{"compound": "NpO6PtRb2", "space_group": "I4/mmm", "method": "DFT-HSE06", "calculated band gap [eV]": 0.35}
{"compound": "LaN6Zr4", "space_group": "Cmcm", "method": "DFT-HSE06", "calculated band gap [eV]": 0.00}
{"compound": "AuBaCrTe3", "space_group": "P21/m", "method": "DFT-HSE06", "calculated band gap [eV]": 0.38}
{"compound": "KLaTe4", "space_group": "P4/nbm", "method": "DFT-HSE06", "calculated band gap [eV]": 0.99}
{"compound": "Cs3U2NpS9", "space_group": "P-3m1", "method": "DFT-HSE06", "calculated band gap [eV]": 1.15}
{"compound": "ordered Ba0.5Ca0.5MoO4", "space_group": "I-4m2", "method": "DFT-HSE06", "calculated band gap [eV]": 5.33}
{"compound": "Li2NpO3", "space_group": "Cmmm", "method": "DFT-HSE06", "calculated band gap [eV]": 3.09}
{"compound": "BLa6N3O6", "space_group": "Cmcm", "method": "DFT-HSE06", "calculated band gap [eV]": 2.02}
{"compound": "FrLiCm2O4", "space_group": "Cmcm", "method": "DFT-r2SCAN", "calculated band gap [eV]": 2.79}
{"compound": "Zn5In2Te8", "space_group": "I-4m2", "method": "DFT-HSE06", "calculated band gap [eV]": 1.48}
{"compound": "AgFrMgS2", "space_group": "Cmme", "method": "r2SCAN+rVV10", "calculated band gap [eV]": 2.70}
{"compound": "Ca2PuBr6", "space_group": "R-3", "method": "DFT-HSE06", "calculated band gap [eV]": 1.73}
{"compound": "C13H10ClI2N", "space_group": "C2/c", "method": "DFT-HSE06", "calculated band gap [eV]": 2.25}
{"compound": "C3La2W", "space_group": "Cmce", "method": "DFT-HSE06", "calculated band gap [eV]": 0.39}
{"compound": "CoIrMgTi", "space_group": "F-43m", "method": "DFT-r2SCAN", "calculated band gap [eV]": 0.00}
{"compound": "Ca3PtAl3Sn2", "space_group": "P-62m", "method": "DFT-r2SCAN", "calculated band gap [eV]": 0.00}